First-principles data

rutile (titanium dioxide), Ir incorporated on the Ti sublattice (IrTi), net spin 3 μB at charge +2 and 2 μB at charge +1
functional: HSE
remark: depends on the cell's size; such values missed their lab check
full width at half maximum of the emission band at 0 K for electron capture at charge +2: 0.53 eV

MoN (space group Pnma), Au migration by the interstitial mechanism, axes b < c < a
functional: optB86b-vdW on r2SCAN geometries
remark: not checked against measurements; the perfect host can distort, which makes this less sure
E_m along [010]: 3.29 eV
in-plane (100) migration barrier, upper bound: 3.58 eV
upper-bound activation energy for migration in three dimensions: 4.33 eV
solution energy at the highest saddle point, relative to bulk Au: 12.29 eV
E_int − E_min, with E_int for the true interstitial and E_min for the lowest-energy form, on a host site: 2.15 eV
diffusion barrier between interstitial sites, excluding paths that rest on a host atom's site: 1.65 eV